DFT results

Calculations on WMoSiGe3 [Cm] (+1% uniaxial strain along [100]) with optB88-vdW yield a D(E) averaged from about 0.2 eV below to about 0.2 eV above EF of 0.214 states/eV per atom.
With r2SCAN+D3(BJ), we obtain for As2OSeS [P1] a density ρ of 4.263 g/cm³, an average nearest-neighbor distance ⟨dNN⟩ of 2.115 Å, a length of lattice vector a of 4.363 Å, a cell length b of 5.566 Å, a unit-cell parameter c of 9.035 Å and an average nearest-neighbor distance around S (CN = 2) of 2.299 Å.
Calculations on VS2 [P42/mnm] with HSE12s yield a computed band gap Eg of 0.00 eV.
Calculations on ordered MgSe0.8Te0.2 [R3m] with r2SCAN+rVV10 yield a computed minimum direct band gap of 2.126 eV.
Calculations on HfPt7 [Fm-3m] with DFT-HSE06 yield a computed band gap Eg of 0.00 eV.
With RS-DDH, we obtain for ordered MgS0.5Se0.5 [R-3m] ((0001) in-plane biaxial strain of -1%) a computed band gap Eg of 3.06 eV.
With MACE-MPA-0 (machine-learned potential), we obtain for γ′-Ni3Al [Pm-3m] (+1.6% biaxial strain in the (001) plane) an E(ε) − E(0) of 2.435 meV atom⁻¹ and a mean biaxial stress (tension positive) of 2.118 GPa.
With DFT-r2SCAN, we obtain for Li4AgAu3Se4 [C2/m] (remark: doubtful: it relaxed to a cell whose proportions differ from the given one's by over 8%) a computed band gap Eg of 1.86 eV.